Computed values

r²SCAN-D4//rev-vdW-DF2 predicts that solid Zr(C15H28N3)(hmds)(NMe2)2 (C15H28N3 has SMILES CN(C)C(=NC1CCCCC1)[N-]C1CCCCC1) (P-1 phase, molecular solid, 2 formula units in each primitive cell) (remark: the same calculation in rev-vdW-DF2 missed its lab check on differences between like compounds) has a static sublimation energy without vibrational contributions of 139.9 kJ mol⁻¹, an estimated sublimation enthalpy ΔH_sub at 298 K (static ΔE_sub − 2RT) of 135.0 kJ mol⁻¹ and a ΔE_disp (D4 part of the static sublimation energy) of 104.0 kJ mol⁻¹. r²SCAN-D4//rev-vdW-DF2 gives the sublimation Ga2(C6H12NO)2(Me)4(s) → Ga2(C6H12NO)2(Me)4(g) (C6H12NO has SMILES CC([O-])=NC(C)(C)C) (molecular crystal, space group P-1, hypothetical packing copied from the Al analogue) (remark: the same calculation in rev-vdW-DF2 missed its lab check on differences between like compounds; a free molecule has an imaginary mode) a static sublimation energy without vibrational contributions of 113.8 kJ mol⁻¹, a subl. enthalpy (298 K) of 106.7 kJ mol⁻¹ and a ΔE_disp (D4 part of the static sublimation energy) of 80.5 kJ mol⁻¹. PBE0-D4//rev-vdW-DF2 predicts that solid Ti(hmds)2Cl2 (molecular solid, space group P212121, 4 formula units in the primitive cell) (remark: the same calculation in rev-vdW-DF2 missed its lab check on differences between like compounds) has a static sublimation energy without vibrational contributions of 104.4 kJ mol⁻¹, an estimated sublimation enthalpy ΔH_sub at 298 K (static ΔE_sub − 2RT) of 99.5 kJ mol⁻¹ and a ΔE_disp (D4 part of the static sublimation energy) of 123.7 kJ mol⁻¹. rev-vdW-DF2 gives solid Cu(C9H13N2)2 (C9H13N2 has SMILES C(=C1CCC[N-]1)C1=NCCC1) (C2/c phase, molecular solid, 4 formula units in each primitive cell) (remark: this method missed its lab check on differences between like compounds; this functional's sublimation energies depend on the pseudopotentials) a static sublimation energy without vibrational contributions of 143.2 kJ mol⁻¹, an estimated sublimation enthalpy ΔH_sub at 298 K (static ΔE_sub − 2RT) of 138.2 kJ mol⁻¹, a rigid-molecule static sublimation energy (in-crystal molecular geometry) of 145.2 kJ mol⁻¹ and a negative of the intramolecular strain energy in the crystal of -2.0 kJ mol⁻¹.